Computed values

cubic dysprosium oxide (Dy2O3) [Ia-3], F interstitial defect
functional: HSE06
remark: a lower state may be missing; this method missed its lab check on levels
emission width at 300 K (electron capture at charge 0): 0.66 eV

rhombohedral YOF [R-3m], substitutional S on the O site
functional: HSE06
remark: a charge may not be stable; the carriers may be the host's own
emission width at 300 K (hole capture at charge -1): 0.66 eV

alpha-Al2O3 [R-3c], Cu on Al's site
functional: HSE06
remark: this method missed its lab check on levels
emission width at 300 K (hole capture at charge -2): 0.82 eV

monoclinic gallium aluminum nitride (GaAl7N8) [Cm], substitutional Ru on the Al site, atomically ordered alloy, substitution at the 4b Wyckoff site, 4 neighbouring N atoms, average site–N distance 1.89 Å
functional: HSE06
emission width at 300 K (hole capture at charge 0): 0.60 eV

rutile MgF2 [P42/mnm], As on F's site
functional: HSE06
emission width at 300 K (hole capture at charge +1): 0.95 eV

cubic AlAs, substitutional vanadium on the Al site
functional: HSE06
remark: this method missed its lab check on levels
emission width at 300 K (hole capture at charge -1): 0.26 eV

molybdenite (MoS2) [P63/mmc], substitutional Au on the Mo site
functional: HSE06
emission width at 300 K (electron capture at charge 0): 0.16 eV

monoclinic indium aluminum nitride (InAl7N8) [Cm], substitutional Fe on the Al site, alloy with ordered site occupancy, 2a crystallographic site with 4 adjacent nitrogen atoms, 1.91 Å away on average
functional: HSE06
remark: this method missed its lab check on levels
emission width at 300 K (hole capture at charge -1): 0.58 eV